{"formula": "Ga4Al4P7As", "sg": "P3m1", "xc": "PBE+D3(BJ)", "hole effective mass mh* harmonically averaged over directions [m₀]": 0.293}